BiSb3O6 (space group Pc) was studied in TASK, where its CBM effective mass equals 0.55 m_e.